First-principles data

## NiSi2 (space group Fm-3m), randomly placed interstitial C atoms, 2.9 per 100 lattice sites, atoms at rest, averaged over directions
LDA + Kubo-Greenwood on PBEsol geometries results
remark: not checked against measurements; over 15% unsure, as the sampled cells differ; many defects may have changed form on relaxing
ρ_res: 63.5 μΩ·cm
residual resistivity per unit defect concentration: 22 μΩ cm per % of sites

## copper (space group #225), randomly located oxygen interstitial defects (O_i), 12.0 per 100 lattice sites, atoms at rest, averaged over directions
PBEsol + Kubo-Greenwood results
remark: not checked against measurements
ρ_res: 93.8 μΩ·cm
residual resistivity per unit defect concentration: 7.8 μΩ cm per % of sites

## amorphous TaC (a-TaC), melt-quenched, atoms at rest
PBEsol + Kubo-Greenwood results
remark: the same calculation in r2SCAN missed its lab check on glasses; some light atoms bonded to each other; a learned potential made the glass
electrical resistivity in the T → 0 limit: 210 μΩ·cm

## nickel monoaluminide (space group #221), randomly distributed Al vacancies, 6.1 per 100 lattice sites, or 12% of the Al sites, atoms at rest, averaged over directions
LDA + Kubo-Greenwood on PBEsol geometries results
remark: not checked against measurements
ρ_res: 21.8 μΩ·cm
residual resistivity per unit defect concentration: 3.6 μΩ cm per % of sites

## Ta (space group Im-3m), randomly placed P atoms on Ta sites, 3.0 per 100 lattice sites, atoms at rest, averaged over directions
PBEsol + Kubo-Greenwood results
remark: not checked against measurements
ρ_res: 19.8 μΩ·cm
residual resistivity per unit defect concentration: 6.6 μΩ cm per % of sites

## palladium silicide (space group #189), randomly located oxygen interstitial defects (O_i), 3.2 per 100 lattice sites, atoms at rest, averaged over directions
LDA + Kubo-Greenwood on PBEsol geometries results
remark: not checked against measurements; part may come from the host's own distortion; many defects may have changed form on relaxing; a cell changed shape, which a film might not allow
ρ_res: 117 μΩ·cm
residual resistivity per unit defect concentration: 37 μΩ cm per % of sites

## zirconium trialuminide (space group #139), Zr randomly substituted for Al, D023 structure, 5.8 per 100 lattice sites, or 8% of the Al sites, atoms at rest, averaged over directions
LDA + Kubo-Greenwood on PBEsol geometries results
remark: not checked against measurements
ρ_res: 147 μΩ·cm
residual resistivity per unit defect concentration: 25 μΩ cm per % of sites

## tungsten (space group #229), randomly located boron interstitial defects (B_i), 6.0 per 100 lattice sites, atoms at rest, averaged over directions
PBEsol + Kubo-Greenwood results
remark: not checked against measurements; spin-orbit coupling, which is left out, would probably raise it
ρ_res: 37.2 μΩ·cm
residual resistivity per unit defect concentration: 6.2 μΩ cm per % of sites

## aluminum (space group #225), Si randomly substituted for Al, 5.8 per 100 lattice sites, atoms at rest, averaged over directions
PBEsol + Kubo-Greenwood results
remark: not checked against measurements
ρ_res: 2.8 μΩ·cm
residual resistivity per unit defect concentration: 0.49 μΩ cm per % of sites

## platinum silicide (space group #62), randomly distributed Si vacancies, 12.0 per 100 lattice sites, or 24% of the Si sites, atoms at rest, averaged over directions
r²SCAN + Kubo-Greenwood on PBEsol geometries results
remark: not checked against measurements; the perfect host distorts too; part may come from the host's own distortion; a cell changed shape, which a film might not allow
ρ_res: 166 μΩ·cm
residual resistivity per unit defect concentration: 14 μΩ cm per % of sites

## amorphous Mo50Al50 (a-Mo50Al50), melt-quenched, atoms at rest
r²SCAN + Kubo-Greenwood on PBEsol geometries results
remark: this method missed its lab check on glasses; a learned potential made the glass
electrical resistivity in the T → 0 limit: 191 μΩ·cm

## ruthenium aluminide (space group #221), randomly distributed Ru vacancies, 6.1 per 100 lattice sites, or 12% of the Ru sites, atoms at rest, averaged over directions
LDA + Kubo-Greenwood on PBEsol geometries results
remark: not checked against measurements
ρ_res: 41.7 μΩ·cm
residual resistivity per unit defect concentration: 6.8 μΩ cm per % of sites